Calculated properties

DFT (PBE) predicts that Bi<sub>2</sub>RuFeO<sub>6</sub> (space group R3) (uniaxially strained by +1.6% along [0001], zero transverse strain) has a largest spin moment on one atom of 3.685 μB and a uniaxial stress, positive in tension of 1.552 GPa.